Calculated properties

According to r²SCAN, Fe₄TiSi₃ (No. 123) has a unit-cell edge length a of 3.926 Å, a c-axis lattice parameter of 5.555 Å, a ρ_calc of 6.893 g/cm^3, a nearest-neighbor distance averaged over all atoms of 2.390 Å, a shortest Ti nearest-neighbour distance of 2.436 Å and a distance from Ti to its farthest first-shell neighbor of 2.436 Å. At the vdW-DF-C09 level, ZnNbF₆ (No. 225) (-1.5% biaxial strain in (001), no Poisson relaxation) shows an E_strain of 6.461 meV atom⁻¹ and an average of the two in-plane principal stresses (tension taken as positive) of -4.530 GPa. At the r2SCAN+D3(BJ)-ATM level, Nb₆WPd (No. 139) shows a DOS near EF (about ±0.2 eV) of 0.721 states/eV per atom. At the r²SCAN level, YAgCuGa (No. 216) shows a DOS near EF (about ±0.2 eV) of 0.308 states/eV per atom, a Fermi-surface average of vF of 7.590 10⁵ m/s, a C11 of 112.9 GPa, a C12 of 83.51 GPa and a C44 of -0.29 GPa. At the r²SCAN level, CSi₇ (No. 166) shows a ΔEf of 0.43 eV per atom. According to MVS, Y₂H₂FBr₃ (No. 156) has a harmonic average of the effective mass of holes over crystal directions of 1.970 m_e. At the BLYP level, TiVO₄ (No. 26) (+0.75% biaxial strain parallel to (001)) shows a magnetic moment of 0.17 μB/atom. According to r2SCAN-L, SrIrNi (Imma) (+1.6% uniaxial strain along [100], other dimensions held) has a DOS near EF (about ±0.2 eV) of 0.771 states/eV per atom.